1. InGaZnO4 quenched into the amorphous state at 270 K ps⁻¹, O atom (bonded to 2 In, 1 Ga and 1 Zn; to 1 In, 1 Ga and 1 Zn without the defect; 3.81 Å from the defect) at an O vacancy (charge 0; the missing O was bonded to 1 In, 1 Ga and 2 Zn; nearest metals In at 1.6 Å, Zn at 1.8 Å, Ga at 2.3 Å, Zn at 2.8 Å and Ga at 3.4 Å): r²SCAN (remark: such values missed their lab check; a learned potential made the glass) nuclear quadrupole coupling constant C_Q of ¹⁷O -3.20 MHz, quadrupolar asymmetry 0.49
2. amorphous In-Ga-Zn-O (In:Ga:Zn = 2:1:1), O atom (bonded to 1 In and 2 Ga at 1.89 to 2.06 Å), defect-free quenched configuration #5: r²SCAN (remark: such values missed their lab check; a learned potential made the glass) nuclear quadrupole coupling constant C_Q of ¹⁷O 4.85 MHz, quadrupolar asymmetry 0.46